We ran B3LYP-D4/C-PCM with no outer waters on [Zn(CN)(H$_{2}$O)$_{5}$]⁺(aq) (octahedral, singlet, ligand bound by 1 C; ligand, in any protonation state: cyanide) and found that its r(Zn–C_lig) is 2.051 angstrom, its min. Zn–water bond length is 2.172 angstrom and its maximum Zn–O distance to coordinated water is 2.194 angstrom.